Formula & Space group & Case & Method & Remark & Result \\
\hline
ZrN(100), initially unterminated, after 9.5 N/nm² were exchanged for 2 O each & - & reaction N(surface) + 2 H2O(g) → 2 O(surface) + NH3(g) + 1/2 H2(g), surface area of 0.84 nm² per cell & r²SCAN+rVV10 & not checked against measurements; a rebuilt layer, which a real surface needn't reach; the slab may be too thin & average reaction energy from zero to this coverage -3.05 eV; mean ΔE$_{rxn}$ from 7.2 nm⁻² up to this coverage -3.18 eV \\
anatase TiO$_{2}$ (I41/amd) with a 6.25% Ta fraction on the Ti sublattice (1.8×10²¹ cm⁻³) & - & periodically doped with neutral impurities, r2SCAN cell parameters from before doping, excluding SOC & LAK on r²SCAN geometries & not checked against measurements & host-core-aligned shift of the valence band maximum (VBM) with doping -0.121 eV; unfolded weight at the valence band edge E$_{v}$ 99 %; Ta share of the VB edge 0.2 %; ΔE$_{CBM}$ (doped minus undoped, host cores aligned) 0.024 eV; conduction-band-edge spectral weight after doping 99 %; projection of the CBM state onto Ta 3.1 % \\
an adatom of In on free-standing monolayer GaSe & - & - & r²SCAN+rVV10 & - & thermodynamically stable charge state with the Fermi level at mid-gap 1 e \\
reaction HfH(Cp)* → HfH* + (Cp)* on Hf/N-terminated HfN(100) & - & - & RPBE//rev-vdW-DF2 & - & activation barrier relative to the adsorbed reactant 2.12 eV \\
interstitial hydrogen in amorphous indium silicon zinc oxide (In:Si:Zn = 3:1:2) & - & 145-atom cell, configuration 6 & HISS + transition-state theory with r²SCAN prefactors & a learned potential made the glass; the activation energy is too high, to judge by measurements on In-Ga-Zn oxides & activation energy of diffusion for the defect in the +1 charge state, 100–400 °C 1.19 eV; log10 D$_{0}$ (cm²/s), q = +1, 100–400 °C -1.9 \\
Ni(N,N,N',N'-tetramethylethylenediamine)Cl$_{2}$* + Al(CH$_{3}$)$_{2}$Cl* → Ni(N,N,N',N'-tetramethylethylenediamine)Cl* + Al(CH$_{3}$)$_{2}$Cl$_{2}$* on Al-terminated NiAl(100) & - & tmeda: tetramethylethylenediamine & optB88-vdW//rev-vdW-DF2 & this method puts whole depositions too far uphill & reaction energy with each species adsorbed separately 0.15 eV \\
loss of chlorine from Al(N(CH$_{3}$)$_{2}$)2Cl* to form Al(N(CH$_{3}$)$_{2}$)2* and Cl* on aluminum-terminated Ni$_{2}$Al$_{3}$(10-11) & - & - & RPBE//rev-vdW-DF2 & - & activation barrier relative to the adsorbed reactant 0.73 eV; apparent activation barrier, referenced to the gas-phase reactant -1.17 eV \\
HCHO on Ru(0001) with 2.9 preadsorbed PF$_{3}$ per nm² & - & in-plane cell area 1.02 nm² & rev-vdW-DF2 & this method missed its lab check on clean surfaces & adsorbate binding energy (negative = attractive) -1.43 eV; coverage-induced change in adsorption energy from the clean surface (positive if weaker) -0.04 eV \\
homogeneous gas-phase protolytic reaction between Sn(OH)Cl$_{3}$ and H$_{2}$O producing Sn(OH)$_{2}$Cl$_{2}$ and HCl & - & - & PW6B95-D3(BJ)//ωB97X-D3(BJ) & the same calculation in ωB97M-V missed its lab check on activation energies; the saddle lies below the separated products & enthalpic barrier at 298 K from infinitely separated reactants along the singlet reaction path 50.3 kJ/mol \\
C$_{2}$H$_{4}$ on the Si(100)-(2×1):F surface, one F on every dimer atom & - & undissociated, 0.85 molecules/nm² & ωB97M-V//r²SCAN+rVV10 & not checked against measurements; at best metastable, as a reacted form is lower in r2SCAN+rVV10 & electronic adsorption energy ΔE$_{ads}$, exothermic negative -0.22 eV \\
Ir & Fm-3m & randomly placed Re atoms on Ir sites, 2.9 per 100 lattice sites & r²SCAN on PBEsol geometries & - & DOS at E$_{F}$ 0.82 states/(eV atom) \\
H-passivated Ge(100)-(2×1), each dimer atom bonded to one H & - & reaction Ge-H* + Ti(OiPr)4 → Ge-Ti(OiPr)3* + iPrOH (ligand exchange on a hydrogen-ended surface), A = 1.28 nm² per surface cell & rev-vdW-DF2//r²SCAN+rVV10 & not checked against measurements; the saddle may be that of another motion & overall energy barrier including desorption (largest rise from any state to a later one) 0.83 eV \\
the reaction AlCl3* → AlCl2* + Cl* on Al-terminated Al3Ti(110) precovered with 3.6 CH3CH(CH3)O per nm² & - & 1.4 nm² cell & optB88-vdW//rev-vdW-DF2 & the same calculation in rev-vdW-DF2 missed its lab check on clean surfaces' barriers; the layer rearranges into a higher form than its reference, and a lower one may exist; an adsorbed state may be short-lived; no saddle was found on the path & energy of the highest point on the proposed path relative to the adsorbed reactant 0.17 eV \\
the reaction Sc(Me-amd)Cp2* → Sc(cyclo[CCHCHCHCH])(Me-amd)(Cp)* + H* on Al/Sc-terminated Al3Sc(111) precovered with 2.0 (Cp) per nm² & - & 2.03 nm² cell, Me-amd: N,N'-dimethylacetamidinate & optB88-vdW//rev-vdW-DF2 & the same calculation in rev-vdW-DF2 missed its lab check on clean surfaces' barriers; any barrier to entering the layer is left out & apparent activation barrier, referenced to the gas-phase reactant -0.05 eV \\
reaction TiCpCl3(g) + 3 SiH3Cl(g) → TiSi2(s) + CpH(g) + SiCl2(g) + 2 H2(g) + 4 HCl(g) & - & - & RPBE//rev-vdW-DF2 & this method missed its lab check, putting depositions too far uphill & reaction energy without zero-point or thermal corrections 4.80 eV; ΔG$_{rxn}$ (200 °C, each gas at 1 bar) 2.31 eV; ΔG$_{rxn}$ (300 °C, each gas at 1 bar) 1.83 eV; ΔG$_{rxn}$ (400 °C, each gas at 1 bar) 1.34 eV \\
SiH$_{2}$N(CH$_{3}$)$_{2}$* → SiHN(CH$_{3}$)$_{2}$* + H* on Si-terminated HfSi(210) (b < c < a) & - & - & harmonic transition-state theory on rev-vdW-DF2 & this method missed its lab check on barriers & log10 of the forward rate coefficient in s⁻¹ at 200 °C 10.9; log10 of the forward rate coefficient in s⁻¹ at 300 °C 11.3; log10 of the forward rate coefficient in s⁻¹ at 400 °C 11.6; log10 of the backward rate constant in site⁻¹ s⁻¹ at 300 °C and unit coverages 11.1 \\
α-cristobalite SiO2(101) with 4.9 single silanols per nm² & - & reaction O-Co(C5H5)* + N2H4 → O-Co(NHNH2)* + CpH (co-reactant's ligand exchange; following O-H* + CoCp2 → O-Co(C5H5)* + CpH; the grafted Co is bonded to one O and one OH of the surface), 1.63 nm² cell & r²SCAN+rVV10 & its electronic state is in doubt; other bonds change too; the reference surface isn't in its lowest form & zero-point vibrational energy (ZPVE) correction to the reaction energy between separated reactants and separated products 0.05 eV \\
gallium nitride GaN & - & substitutional Cd impurity at the Ga site adjacent to a substitutional In impurity at the Ga site (Cd$_{Ga}$–In$_{Ga}$), charge +1, spin 1, about C1 symmetry, nucleus: Ga with 4 N at 1.94 Å, 3.9 Å from the atom with the most spin & PBEsol on HSE06 geometries & the isotropic part lacks core polarization & Fermi contact term for ⁶⁹Ga -21.4 MHz; dipolar hyperfine coupling T(⁶⁹Ga) (A∥ = A$_{iso}$ + 2T) 0.89 MHz \\
(110)-oriented CuBr surface & - & reaction Cu* + Br* + Hhfac(g) → Cu(hfac)* + HBr(g) at a top Cu atom (originally bonded to 3 Br), surface area of 1.78 nm² per cell & rev-vdW-DF2//r²SCAN+rVV10 & not checked against measurements; a state may be metastable; the whole slab distorted, so it may not be the real surface & ΔE of ligand uptake 0.95 eV \\
RuF5 adsorbate on Al-terminated RuAl(100) bearing 14.9 H atoms nm⁻² & - & surface cell area 1.07 nm² & rev-vdW-DF2 & the layer rearranges into a higher form than its reference, and a lower one may exist & shortest Ru–Al bond length between adsorbate and surface 2.66 Å; d$_{min}$(Ru_ads-Ru_surf) 3.12 Å; shortest F–Al bond length between adsorbate and surface 1.76 Å; d$_{max}$(Ru-F) within the adsorbate 2.11 Å \\
reaction TiCpCl3* → Ti(cyclo[CCHCHCHCH])Cl3* + H* on Al-terminated γ-TiAl(110) precovered with 5.8 C2H5 per nm² & - & in-plane cell area 1.37 nm² & r²SCAN+rVV10//rev-vdW-DF2 & the same calculation in rev-vdW-DF2 missed its lab check on clean surfaces' barriers; the surface itself rearranges; may include a further rebuilding of the surface; the slab's lower magnetic state isn't used & activation barrier relative to the adsorbed reactant 2.79 eV; apparent activation barrier, referenced to the gas-phase reactant 2.19 eV \\
Ga vacancy near the Al$_{2}$O$_{3}$/As-terminated In$_{0.5}$Ga$_{0.5}$As(001) interface & - & depth 2.4 Å in In$_{0.5}$Ga$_{0.5}$As from interface 2, the lower (001) In$_{0.5}$Ga$_{0.5}$As face, As-terminated, in contact with Al$_{2}$O$_{3}$, bonded to 4 As & HSE06 hybrid DFT & one site in one model; one charge is only metastable; the defect moves or rebonds away from this site; not converged with the cell's size; this method missed its lab check & -1/-2 trap level above the valence band edge of amorphous Al$_{2}$O$_{3}$ 5.06 eV; trap level (-1/-2) below E$_{C}$ of a-Al$_{2}$O$_{3}$ 0.37 eV; thermodynamic charge transition level ε(-1/-3) referenced to the In$_{0.5}$Ga$_{0.5}$As valence band maximum 1.11 eV; trap depth below the In$_{0.5}$Ga$_{0.5}$As conduction band edge, -1/-3 transition -0.59 eV; -1/-3 trap level above the valence band edge of amorphous Al$_{2}$O$_{3}$ 4.69 eV; trap level (-1/-3) below E$_{C}$ of a-Al$_{2}$O$_{3}$ 0.74 eV \\
Ru/Si-terminated CsCl-type RuSi(110) precovered with 8.2 Cl per nm², with H$_{2}$ adsorbed & - & in-plane cell area 0.97 nm² & RPBE//rev-vdW-DF2 & the same calculation in rev-vdW-DF2 missed its lab check on clean surfaces; the layer rearranges into a higher form than its reference, and a lower one may exist; the layer has a lower arrangement that the search missed; the search may have missed a lower arrangement of the layer & adsorbate binding energy (negative = attractive) 0.05 eV; coverage-induced change in adsorption energy from the clean surface (positive if weaker) 0.18 eV \\
(100)-oriented Si$_{0.5}$Ge$_{0.5}$ (2×1 reconstruction, starting termination of one H per dimer atom, subsequent HCl uptake of 0.8 nm⁻²) & - & recoil ejection of SiCl from the surface, Si at z$_{top}$ − 1.93 Å (z$_{top}$ = highest atom), SiCl kicked as one unit along the outward normal, bonded to the surface via 1 Si-Si and 2 Si-Ge, A = 1.22 nm², T = 0 K, 8.763 eV recoil, single trajectory & r²SCAN molecular dynamics & - & force on SiCl at 118.64 fs (positive back toward the surface) 0.55 eV/Å; force on SiCl at 147.24 fs (positive back toward the surface) 0.34 eV/Å; force on SiCl at 182.44 fs (positive back toward the surface) 0.19 eV/Å \\